Simulation summary

PBE0-D3(BJ) run on gas-phase reaction Sc(EtCp)3 → Sc(EtCp)2 + EtCp finished: shortest Sc-C distance to the leaving ligand in the reactant = 2.494 Å, longest Sc-C distance to the leaving ligand in the reactant = 2.660 Å, total Wiberg-Mayer bond order to the leaving ligand = 0.97, Bader charge on the leaving ligand in the reactant = -0.61 e, electronic dissociation energy to unrelaxed fragments = 397 kJ/mol